L12 Al3Sc(111) / 7 atomic planes of Ta-terminated rock-salt TaN(111) / L12 Al3Sc(111) junction, films in order from the bottom, supercell of 4/13/4 surface cells, strained ≤ 2.1% to match, close-packed rows of each film at 14° then 14° to those of the film below, lower and upper leads as twin variants | r²SCAN + Landauer transport (remark: this method missed its lab check on sharp joins of pure metals; an idealized interface) | RA 3.77 fΩ m² | mean probability of electron backscattering at the interface 67.0 % | Landauer conductance per unit area 0.1775 ×10¹⁵ S/m²
HBr/anatase-TiO2(101) (coverage 3.4 nm⁻², clean starting surface), 1.16 nm² supercell | r²SCAN+rVV10 (remark: from a provisional projection) | mean Br-Ti ICOHP for added Br bonded to 1 Ti -3.74 eV | avg. Br-Ti bond order from ICOBI, added Br on 1 Ti 0.87
bare TiN(100) slab, reaction Mo(PhEt)2 → C16H19Mo* + H* (by C-H scission, on the surface's metal atoms; Mo(PhEt)2 = bis(ethylbenzene)molybdenum) at a full inhibitor layer of butylphosphonic acid (bound by BuPO3H2 → PC4H10O3* + ½ H2; 5.6 per nm²), surface cell area 1.78 nm² | rev-vdW-DF2//r²SCAN+rVV10 (remark: not checked against measurements; a surface atom is drawn up, over an unknown barrier; from a constrained structure, not a true saddle; its electronic state is in doubt) | energy of the transition state with respect to the separated reactants 8.32 eV | surface reaction barrier starting from the adsorbed state 8.78 eV | transition-state energy difference between the inhibited and uninhibited surfaces (inhibited − uninhibited, each at its best site) 8.13 eV
structurally distorted (100)-oriented cubic TaN with a bare surface, surface N atom (bonded to 5 Ta, and to Mo of the adsorbate; 0.6 Å below the adsorbate-free surface's top heavy atom) beside intact adsorbed MoF6, adsorbed at an areal density of 0.65/nm² | r²SCAN ΔSCF on r²SCAN+rVV10 geometries (remark: its lab check passed, but had no case like this; the thin slab distorts; the surface is metastable, as it has a lower form; the slab is probably too thin, so it may be 0.4 eV off; at best metastable, as a reacted form is lower) | binding energy of the N 1s photoemission line (zero at the Fermi level, calibrated using one measured line) 397.65 eV | N 1s core-level shift with respect to the substrate line -0.78 eV | N 1s CLS in the initial-state approximation, relative to the substrate peak -0.80 eV | ΔBE_final(N 1s) vs. substrate peak 0.02 eV
the reaction Me-amd* + H2O2* → HMe-amd* + OOH* on Cu(111), HMe-amd: N,N'-dimethylacetamidine, Me-amd: N,N'-dimethylacetamidinate | harmonic transition-state theory on optB88-vdW//rev-vdW-DF2 (remark: the same calculation in rev-vdW-DF2 missed its lab check on barriers) | log10 of the reverse reaction rate per site in s⁻¹ at unit coverages and 300 °C 11.7
gaseous BH(OEt), name: ethoxohydridoboron | ωB97X-D3(BJ) | B(center)–H(ligand) distance 1.203 Å | interatomic distance d(B-O) 1.327 Å | H–B–O valence angle 122 deg
the reaction Co(cyclo[C(CHCH3)CHCHCHCH])* → Co* + cyclo[C(CHCH3)CHCHCHCH]* on Co(0001) | optB88-vdW//rev-vdW-DF2 (remark: this method puts whole depositions too far uphill) | reaction energy for separately adsorbed reactants and products -0.15 eV
NH3 on Mo(110) | rev-vdW-DF2 | smallest bond length between N of the adsorbate and Mo of the surface 2.30 Å | N–H bond distance in the adsorbate 1.02 Å